With PBE0-D3(BJ) on r2SCAN+rVV10 geometries, we obtain for one N2 molecule in glassy GeS2 (min.-energy site, 1 cell, d(center–nearest atom) = 3.78 Å in pristine glass, min. contact d(N···S) = 3.28 Å) (remark: not checked against measurements; a learned potential made the glass) an insertion energy (from the gas phase, negative when bound) of -0.30 eV.
Calculations on the reaction O-H* + AlMe3 → O-AlMe2* + CH4 (first ligand exchange) on 4H-SiC(0001), with one OH on each top Si atom (0.98 nm² cell) with rev-vdW-DF2//r2SCAN+rVV10 (remark: not checked against measurements; on the hexagonally stacked one of this polytype's two terraces) yield an adsorption energy E_ads of the reactant (negative = exothermic) of -0.68 eV, a ΔE_rxn (separated reactants → separated products) of -2.26 eV, a reaction energy from isolated reactants to adsorbed products (before desorption) of -2.42 eV and a desorption energy E_des of the gaseous product of 0.15 eV.
Calculations on dissolved Bi in TiB2 in P6/mmm (rich limits set by the pure elements or spontaneous vacancies, ignoring other compounds) with RPBE on r2SCAN geometries (remark: the same calculation in r2SCAN missed its lab check; may not be converged with the cell's size; this route is in doubt) yield a Ti-rich equilibrium activation enthalpy of diffusion via V_Ti, with its most stable site as the zero of energy of 9.57 eV and an equilibrium activation energy for diffusion by the Ti vacancy mechanism, relative to its most stable site (B-rich limit) of 6.47 eV.
With HSE06 hybrid DFT, we obtain for an As vacancy next to Sn at the Ga position in cubic gallium(III) arsenide (charge +1, spin 1/2, about Cs symmetry, nucleus: As with 4 Ga at 2.44 to 2.50 Å, 2.5 Å from the atom with the most spin) (remark: this charge is never the stable one) a ⁷⁵As nuclear quadrupole coupling constant of 18.1 MHz, an asymmetry parameter η of 0.59, a net unpaired spin inside the atomic Voronoi polyhedron of 0.051 electrons, a s-orbital spin population in the atom's PAW sphere of 0.005 electrons, a p-orbital spin population in the atom's PAW sphere of 0.019 electrons and a d-projected spin magnetization within the atom's PAW sphere of 0.002 electrons.
With r2SCAN+rVV10, we obtain for the reaction O-AlMe2* + H2O2 → O-AlMe(OOH)* + CH4 (co-reactant's ligand exchange; following O-H* + AlMe3 → O-AlMe2* + CH4; the grafted Al is bonded to one O and one OH of the surface) on low-cristobalite SiO2(101) carrying 4.9 single (Q³) SiOH groups per 100 Å² (A_cell = 1.63 nm²) a lower bound on the magnitude of the unstable-mode frequency at the transition state of 1161 cm^-1.
With r2SCAN meta-GGA, we obtain for strontium- and germanium-codoped wurtzite AlN, with 8.33% and 8.33% of cation sites occupied, respectively (zero external stress, single Al40Sr4Ge4N48 SQS cell, lowest-lying free (unconstrained) switching path found, 48-f.u. cell) (remark: not checked against measurements) a polarization switching barrier of 77.4 meV per formula unit.
Calculations on gallium antimonide in F-43m, cubic ((111)[11-2] shear loading, all other σij = 0) with RPBE yield a true shear stress at a shear strain of 1.4% of 0.32 GPa, a true shear stress at a shear strain of 3.5% of 0.79 GPa, a true shear stress at a shear strain of 7% of 1.48 GPa, a true shear stress at a shear strain of 10.5% of 2.07 GPa, a true shear stress at a shear strain of 14% of 2.55 GPa and a true shear stress at a shear strain of 17.5% of 2.95 GPa.
With r2SCAN meta-GGA, we obtain for a free-standing 1.18 nm thick (100) film of ScAl in Pm-3m (7 atomic layers, both faces Al-terminated) (remark: not checked against measurements) an energy per atom relative to the bulk crystal at 0 K (excess atoms referenced to Al metal) of 0.246 eV atom⁻¹ and a surface energy per nominal area at 0 K (excess atoms referenced to Al metal) of 1.21 J/m2.
Calculations on vacant O site near the junction of SiO2 with the (110) surface of Si (5.0 Å into the amorphous SiO2 from interface 1, total charge 0, reaction: Si-Si + a free H atom → Si• + H-Si, or a bridge of H) with LC-ωPBE (remark: one path at one site in one model; not checked against measurements) yield a forward barrier height of 1.50 eV, a backward barrier of 3.11 eV and a total-energy change from initial to final state of -1.61 eV.
With HSE06 ΔSCF on r2SCAN+rVV10 geometries, we obtain for a surface Zr atom (bonded to 6 O, and to F of the adsorbate; 0.8 Å below the adsorbate-free surface's top heavy atom; one of 2 alike) beside reacted CF2 (split into CF (on O and Zr) and F (on Zr)) on bare (-111) surface of monoclinic ZrO2 (areal coverage of 0.75 per square nanometer) (remark: its lab check passed, but had no case like this; other products may be lower; less sure for a transition metal in a compound) a Zr 3d5/2 BE shift from the substrate signal of 0.00 eV.
With DFT (PBEsol), we obtain for SnS-type SiGeS2 monolayer, SiS side up and GeS side down (geometry optimization started from a polar phase) (remark: not checked against measurements; another form is lower than the polar one) a valence band maximum with respect to the top-surface vacuum level of -5.365 eV and a CBM energy referenced to the top-surface vacuum level of -4.194 eV.
Calculations on the aqueous cleavage of the Si-O bond of SiF3-OTi(OH)3 (a cluster model of a silicate of Ti) by H3PO4 (3 further explicit waters, etchant at 1 mol/L, associative path) with r2SCAN-D4/SMD//B3LYP-D4 (remark: this method missed its lab check; the change with temperature is unreliable; the vibrations don't confirm a saddle; the metal has fewer neighbors than in many solids, so may react far more easily than its film; the metal may hold too few waters; forms with a further bridge, which can be much lower, were left out) yield a common logarithm of the transition-state theory (TST) rate per bond per second in 1 molar etchant at 80 °C of 6.1 and a common logarithm of the transition-state theory (TST) rate per bond per second in 1 molar etchant at 160 °C of 5.6.
With DD-r2SCAN, we obtain for interstitial W in monoclinic HfO2 in P21/c (net spin 1 μB at charge +5 and 0 μB at charge +4) (remark: the spin is unsure; an unsure charge correction; such values missed their lab check) a photon energy of vertical emission on electron capture at charge +5, if radiative of 3.38 eV and a vertical defect-to-conduction-band transition energy, initial charge +4 of 5.12 eV.
Calculations on Ge on Al's site next to Ge on Al's site in α-Al2O3 in R-3c (charge -1, spin 1/2, about C1 symmetry) with PBEsol on HSE06 geometries (remark: this charge is never the stable one) yield a total aluminum spin population of 0.02 electrons, a total germanium spin population of 0.38 electrons and a total oxygen spin population of 0.60 electrons.
Calculations on an interstitial H atom next to Si at the Y position in cubic yttrium(III) oxide (C3 geometry, q = 0) with r2SCAN meta-GGA (remark: the structure may be metastable in r2SCAN) yield a Si–H bond length at the defect of 1.451 Å and a net spin magnetic moment of 0 Bohr magnetons.
Calculations on V_O near the interface of orthorhombic Hf0.5Zr0.5O2 with its (100) face on amorphous SiO2 (0.7 Å from interface 1, on the orthorhombic Hf0.5Zr0.5O2 side) with HISS (remark: one site in one model; the defect moves or rebonds away from this site; the same calculation in HSE06 missed its lab check) yield a position of the +2/0 level above the valence-band top of orthorhombic Hf0.5Zr0.5O2 of 5.60 eV.
With r2SCAN on HSE06 geometries, we obtain for Co on B's site in BN in F-43m (charge -1, spin 3/2, about Td symmetry, nucleus: B with 4 N at 1.56 to 1.57 Å, 3.61 Å from the atom with the most spin, mean of 6 alike) a nuclear quadrupole coupling constant of ¹¹B of -0.18 MHz and a net unpaired spin inside the atomic Voronoi polyhedron of 0.000 electrons.
With LAK ΔSCF on r2SCAN geometries, we obtain for a metal with a share of the trapped electrons at interstitial H (charge -1; with two electrons trapped on metals) in amorphous indium gallium zinc oxide with an atomic ratio of In:Ga:Zn = 4:1:1 (remark: not checked against measurements; a learned potential made the glass; some sites may ionize in a larger cell; some sites aren't minima in HSE06; most sites include a lasting rearrangement of the glass; most sites are probably less stable than at charge +1) a 1σ scatter in ΔEB(In 3d) over 46 sites where the atom is In of 0.33 eV.
With HSE06 on r2SCAN geometries, we obtain for an O atom (bonded to 1 In, 1 Ga and 1 Zn; 2.82 Å from the defect) at interstitial H (charge -1; as H on metal; nearest metals In at 1.8 Å, In at 1.9 Å, In at 2.7 Å, In at 3.0 Å and Zn at 3.2 Å) in amorphous In-Ga-Zn oxide (In:Ga:Zn = 3:2:1) (remark: such values missed their lab check; a learned potential made the glass; usually not the lowest form at this charge) an oxygen-17 quadrupolar coupling C_Q of 5.56 MHz.
With r2SCAN with a full core hole, we obtain for an O atom (of a hydroxyl; neighbours Ga at 1.88 Å (which has 4 O), Ga at 1.89 Å (5 O); H at 1.043 Å; 1.04 Å from the defect) at interstitial H (charge +1; as a hydroxyl; nearest metals Ga at 2.3 Å, Ga at 2.6 Å, Ga at 2.8 Å, Ga at 2.8 Å and Ga at 2.8 Å) in amorphous ternary oxide containing indium and gallium in a mole ratio of 1 to 5 (remark: such values missed their lab check; a learned potential made the glass) a ΔE_onset (O K-edge XAS, relative to the same atom without the defect) of 1.98 eV and an E_centroid(with defect) − E_centroid(without defect) for the same atom's O K-edge absorption of 1.17 eV.
With r2SCAN meta-GGA, we obtain for N at the O position next to Al at the Zr position in ordered Hf0.5Zr0.5O2 in Pc, monoclinic (polar orthorhombic phase, Hf and Zr in alternate (001) planes, charge +3, at a 3-fold site of O, C1 symmetry, atom: the defect's N, with 2 O and 1 Al as neighbours) an Einstein frequency along the stiffest axis (all other atoms fixed) of 937 cm^-1, a middle principal Einstein frequency of the atom with the rest of the lattice held fixed of 749 cm^-1 and a lowest principal Einstein frequency of the atom with the rest of the lattice held fixed of 416 cm^-1.
With binary-encounter-Bethe (BEB) theory on G0W0 levels//ωB97X-D3(BJ), we obtain for gaseous W(PF3) (name: (trifluorophosphine)tungsten) (remark: not checked against measurements; a ground state's spin is unsure) a total electron ionization cross section at 50 eV of 13.1 Å², a total electron ionization cross section at 70 eV of 13.8 Å², a total electron ionization cross section at 100 eV of 13.6 Å², a total electron ionization cross section at 200 eV of 11.2 Å², a total electron ionization cross section at 500 eV of 6.83 Å² and a total electron ionization cross section at 1000 eV of 4.21 Å².
With optB86b-vdW on r2SCAN geometries, we obtain for Fe migration by the vacancy mechanism in OsAl in Pm-3m (on Al's site, paired with a vacancy of Al) (remark: not checked against measurements; activation energies built on it missed their lab check) an activation energy for migration in three dimensions of 4.08 eV and a highest saddle-point energy for solute jumps, relative to the most stable solute–vacancy pair of 4.52 eV.
Calculations on Rh(CH2CHCH2)3* dissociation to Rh(CH2CHCH2)2(CH2CHCH)* + H* on CO/Rh(211) with 7.3 CO species/nm² (slab cell with a surface area of 1.78 nm²) with optB88-vdW//rev-vdW-DF2 (remark: the same calculation in rev-vdW-DF2 missed its lab check on clean surfaces' barriers; the barrier may be too high, as the path starts above the reactants' lowest state; it binds differently on the clean surface) yield a change in transition-state energy from the clean surface, with both energies relative to the gas of 2.22 eV.